First-principles data

Q: What does HSE06-D3//r2SCAN+rVV10 give for SiMe2(NMe2)2 adsorbed on fluorinated bixbyite Y2O3(111), with 3.1 bridging F per nm² (coverage 0.52 per nm², intact) (remark: not checked against measurements)?
A: The adsorption energy, defined as E(adsorbate/surface) − E(surface) − E(free adsorbate) is -1.50 eV.

Q: What does r2SCAN+rVV10 give for BCl3 adsorbed on α-cristobalite SiO2(101) with 4.9 NH2 per nm² (coverage 0.61 per nm², intact) (remark: not checked against measurements; the surface is metastable, as it has a lower form)?
A: The adsorption energy, defined as E(adsorbate/surface) − E(surface) − E(free adsorbate) is -1.62 eV.